DFT results

Calculations on SbAs₃S₄Te₂ (Cm) (on the lattice of SbGa3S4Te2) with PBEsol yield a hole effective mass (harmonic mean over directions) of 0.611 m_e.
With TM, we obtain for 2H-tungsten ditelluride (at 1 GPa) (remark: doubtful) a hole effective mass (harmonic mean over directions) of 1.204 m_e.
With PBEsol, we obtain for GaSbO4 (C2/m) (remark: doubtful) a hole effective mass (harmonic mean over directions) of 5.358 m_e.
With rVV10, we obtain for C₁₀H₆Te₂ (P1̄) a hole effective mass (harmonic mean over directions) of 1.553 m_e.
With PBEsol, we obtain for H₈Mn₃P₂O₁₂ (P2₁/c) (remark: not the ground state; doubtful) a hole effective mass (harmonic mean over directions) of 6.102 m_e.
Calculations on CaB₂F₈ (P3̄m1) with rev-vdW-DF2 (remark: doubtful) yield a hole effective mass (harmonic mean over directions) of 6.862 m_e.
Calculations on C₄H₁₂Cl₂CoN₂₀ (P4nc) with HSE06 yield a hole effective mass (harmonic mean over directions) of 1.669 m_e and a max. atomic spin moment m_s of 0.909 μ_B.
With MS0, we obtain for In5GaAlN7 (R3m) (-1.5% uniaxial strain along [0001], other dimensions held) (remark: doubtful) a hole effective mass (harmonic mean over directions) of 0.642 m_e.
Calculations on C₃H₃IO₂ (Cmce) (at 0.5 GPa) with HSE06+D3(BJ) (remark: doubtful) yield a hole effective mass (harmonic mean over directions) of 4.334 m_e.
Calculations on K2AuCuSe2 (C2/m) (-0.75% biaxial strain in the (010) plane) with PBEsol yield a hole effective mass (harmonic mean over directions) of 0.344 m_e, an energy relative to the unstrained structure of 0.708 meV/atom and a mean in-plane normal stress in the tension-positive convention of -0.446 GPa.
Calculations on Rh4Sb4SeS3 (R3) (-1.5% biaxial strain in the (0001) plane) with GLLB-SC yield a hole effective mass (harmonic mean over directions) of 0.347 m_e.
With r2SCAN, we obtain for YSeF (yttrium fluoroselenide) (P6₃/mmc) a hole effective mass (harmonic mean over directions) of 0.495 m_e.
With PBEsol, we obtain for Mg3CdF8 (Cmmm) (-1.5% biaxial strain in the (100) plane) (remark: doubtful) a hole effective mass (harmonic mean over directions) of 1.544 m_e.
With PBEsol, we obtain for CsGeN (P4/nmm) a hole effective mass (harmonic mean over directions) of 2.203 m_e, a Hill-averaged shear modulus G_H of 5.21 GPa, a polycrystalline Young's modulus (Hill) of 13.06 GPa, a polycrystalline Poisson's ratio ν (Hill average) of 0.254 and an isotropic aggregate V_P of 2.010 km/s.
Calculations on C₁₀H₇F₂N₃O (P1̄) (at 2 GPa) with rVV10 (remark: doubtful) yield a hole effective mass (harmonic mean over directions) of 1.881 m_e.
Calculations on Ba3La3InO9 (R3) with SCAN+rVV10 (remark: doubtful) yield a hole effective mass (harmonic mean over directions) of 2.283 m_e.
With r2SCAN, we obtain for KSnAs (P63mc) (+2% biaxial strain in the (10-10) plane) a hole effective mass (harmonic mean over directions) of 0.382 m_e, an energy relative to the unstrained structure of 4.284 meV/atom and a mean in-plane normal stress in the tension-positive convention of 1.077 GPa.
With PBEsol, we obtain for BaCaNH (P63mc) (+2.4% uniaxial strain along [0001], other dimensions held) (remark: doubtful: two programs disagree under PBEsol) a hole effective mass (harmonic mean over directions) of 1.724 m_e.
With OFR2, we obtain for PbMg₂SeTe₂ (Cm) (on the lattice of PbCd2SeTe2) a hole effective mass (harmonic mean over directions) of 0.793 m_e.
Calculations on Na2TiWN4 (I-4) with MS-PBEl (remark: doubtful) yield a hole effective mass (harmonic mean over directions) of 2.127 m_e.
With r2SCAN+D3(BJ)-ATM+SOC, we obtain for C₂H₆Mg (P2₁/c) a hole effective mass (harmonic mean over directions) of 3.003 m_e.
With mTASK, we obtain for Y₂CrAlO₆ (P4/mmm) (remark: not the ground state) a hole effective mass (harmonic mean over directions) of 1.631 m_e and a max. atomic spin moment m_s of 2.908 μ_B.
Calculations on GdAgOS (P4/nmm) with PBEsol yield a hole effective mass (harmonic mean over directions) of 0.520 m_e, a Hill-averaged shear modulus G_H of 39.41 GPa, a polycrystalline Young's modulus (Hill) of 103.1 GPa, a C11 of 169.7 GPa, a C12 of 74.10 GPa and a C13 of 58.79 GPa.
With r2SCAN+D4, we obtain for Li₄CdN₂ (C2/m) (-2.4% biaxial strain in the (0001) plane) a hole effective mass (harmonic mean over directions) of 1.200 m_e, a median optical excitation energy of 3.868 eV, an energy relative to the unstrained structure of 6.230 meV/atom and a mean in-plane normal stress in the tension-positive convention of -3.973 GPa.
Calculations on C3H3BrN2O3 (P21/m) with HSE06+D3 (remark: doubtful) yield a hole effective mass (harmonic mean over directions) of 2.754 m_e.
With r2SCAN, we obtain for Rb₂I₃BrF₂ (Cmcm) (Amm2 order with 50% unlike pairs) a hole effective mass (harmonic mean over directions) of 1.273 m_e and a total-energy difference E − E(ordered I4mm) of -3.244 meV/atom.
Calculations on SnPt2S3Se3 (P3m1) with v2-sregTM yield a hole effective mass (harmonic mean over directions) of 1.251 m_e.
With r2SCAN, we obtain for Cd₄ZnSeTe₄ (I4̄m2) a hole effective mass (harmonic mean over directions) of 0.218 m_e.
Calculations on CH4N2S (P21/c) (at 8 GPa) with r2SCAN+D3(BJ) yield a hole effective mass (harmonic mean over directions) of 1.283 m_e.
With LDA+U, we obtain for AgSc₂AlO₅ (P3m1) (remark: doubtful) a hole effective mass (harmonic mean over directions) of 1.634 m_e.
With r2SCAN, we obtain for kyanite (Al₂SiO₅) (+3% uniaxial strain along [010], other dimensions held) a hole effective mass (harmonic mean over directions) of 2.894 m_e and a σ (uniaxial, tension positive) of 10.77 GPa.
With r2SCAN, we obtain for BaSrHfS₄ (Cmmm) (+1% biaxial strain in the (001) plane, other dimensions held) (remark: doubtful) a hole effective mass (harmonic mean over directions) of 0.900 m_e.